Calculated properties

Within HSE, monoclinic Sr₄Zn₂N₂AsP (space group Pm) is found to have a formation energy of -0.9 eV per atom. V2Cr2Al5 (space group Immm) (+2% biaxial strain in the (001) plane) was studied in GGA-PBEsol, where its strain normal to the (001) plane equals -0.952 %. InAsS4 (space group I-4) was studied in PET-OMat-S (machine-learned potential), where its lowest optical phonon at the zone centre (negative if imaginary) equals 56.33 cm⁻¹. tetragonal La-Mn-Ti-Sn compound LaMnTiSn₂ (space group I4̄m2) was studied in PBEsol+SOC (remark: doubtful), where its magnetic moment equals 0.4 μB per atom.